Computed values

When an As vacancy near the pseudomorphic In0.5Al0.5As/In0.5Ga0.5As(001) interface (9.5 angstroms inside the In0.5Ga0.5As from interface 2, at a site with 2 Ga and 2 In bonds) is calculated with hybrid DFT (HSE06) (remark: one site in one model; one charge is only metastable; the defect moves or rebonds away from this site; not converged with the cell's size; this method missed its lab check), the ε(-2/-3) − E_VBM, In0.5Al0.5As is 1.2 eV and the distance below the In0.5Al0.5As CBM of the Fermi level at which charge states -2 and -3 have equal formation energy is 0.13 eV.